DFT results

Task: estimate the DFT-r2SCAN result for Ag1 Na1 O1 (P42/ncm).
Answer: ρ_calc 5.39 g cm⁻³, signed distance to the hull of all other phases (positive above) 34 meV per atom and E_coh 3.13 eV per atom

Task: estimate the DFT-HSE06 result for Li47N11Te7 (Cm).
Answer: calculated band gap 3.13 eV

Task: estimate the DFT-PBE result for Cu2 O4 W1 (Fd-3m).
Answer: E_form -1.33 eV per atom

Q: What does r2SCAN+rVV10 give for K2Zn3As3 (P-62m)?
A: The bulk modulus B is 31 GPa.

Task: estimate the DFT-r2SCAN result for Cr2 H5 K1 (Imm2).
Answer: E_form 0.18 eV per atom

Task: estimate the DFT-PBE result for Ca1 H4 Y3 (R-3m).
Answer: volume per atom 18.3 Å^3/atom

Q: What does DFT-r2SCAN give for CsInBr2 (Cmcm)?
A: The magnetic moment per atom is 0.00 Bohr magnetons per atom.

Task: estimate the DFT-r2SCAN result for Gd1 Ge2 Ir2 (I4/mmm).
Answer: magnetic moment per atom 0.00 Bohr magnetons per atom

Q: What does DFT-PBE give for tetratantalum hafnium pentacarbide (P63/mmc)?
A: The E_form is -0.65 eV per atom.

Q: What does DFT-r2SCAN give for CuFeO2 (I-4m2)?
A: The E_form is -1.15 eV per atom.
When CuFeO2 (R-3m) is measured, the formation enthalpy is -127.3 kcal/mol, or -1.38 eV/atom (single crystal, 298 K).

Q: What does DFT-r2SCAN give for Cs1 F6 Pa1 (R-3)?
A: The ρ_calc is 5.13 g cm⁻³, the signed distance to the hull of all other phases (positive above) is -3 meV per atom and the E_coh is 5.41 eV per atom.

Task: estimate the DFT-r2SCAN result for Ga3 Hf2 Li1 Zr3 (P63/mcm).
Answer: volume per atom 19.1 Å^3/atom

Task: estimate the DFT-r2SCAN result for lithium iron(III) oxide (Pna21).
Answer: ρ_calc 3.60 g cm⁻³, signed distance to the hull of all other phases (positive above) -73 meV per atom and E_coh 4.91 eV per atom
In experiments on LiFeO2 (cubic, Fm-3m), the density is 4.368 g/cm³ (single crystal).

Q: What does DFT-r2SCAN give for In2 La1 (Imma) (without spin polarization)?
A: The G-modulus is 31 GPa and the Young's modulus of elasticity is 79 GPa.

Task: estimate the r2SCAN+rVV10 result for Au1 Fr3 Pb4 (P-4m2).
Answer: bulk modulus B 15 GPa

Task: estimate the r2SCAN+rVV10 result for RbTlHg2Br6 (P21/m).
Answer: calculated band gap 1.46 eV

Q: What does r2SCAN+U give for Cu1 F6 Na1 Ni1 (R3)?
A: The ρ_calc is 4.01 g cm⁻³.

Q: What does DFT-r2SCAN give for C4 Cd1 Hg1 N4 (P-43m)?
A: The ρ_calc is 2.67 g cm⁻³, the signed distance to the hull of all other phases (positive above) is 475 meV per atom and the E_coh is 4.65 eV per atom.

Q: What does r2SCAN+U give for nickel oxide (P63/mmc)?
A: The ρ_calc is 6.72 g cm⁻³.
Experimentally, NiO (bunsenite, Fm-3m) has a density of 6.809 g/cm³ (X-ray).

Task: estimate the DFT-HSE06 result for alpha-potassium nitrate.
Answer: calculated smallest direct band-gap energy E_g,dir 5.00 eV

Task: estimate the DFT-PBE result for Ir1 La1 Sc1 (P4/nmm).
Answer: E_form -0.69 eV per atom

Q: What does r2SCAN+U give for F4 Li2 V1 (Imma)?
A: The calculated band gap is 3.44 eV.

Task: estimate the DFT-r2SCAN result for Ag2ZrF8 (C2/m).
Answer: magnetic moment per atom 0.00 Bohr magnetons per atom

Task: estimate the DFT-r2SCAN result for niobium dioxide (Pbca).
Answer: ρ_calc 5.93 g cm⁻³, E_coh 6.81 eV per atom and D(E_F) 0.044 per eV per atom
Experimentally, NbO2 (I41/a) has a density of 5.9 g/cm³ (X-ray). Experimentally, NbO2 (tetragonal, I41/a) has a cohesive energy of 6.9272 eV per atom (0 K).